| Crystal | System | Functional | Remark | Solute segregation energy, referenced to a substitutional site in bulk Al (negative values favour segregation) [eV] |
|---|---|---|---|---|
| fcc Al Σ11 (113)[11̄0] symmetric tilt grain boundary containing Mg solute | solute replacing Al at 1.3 Å from the GB plane, coverage of 1 atom per 0.93 nm² | r²SCAN | this method missed its lab check | 0.03 |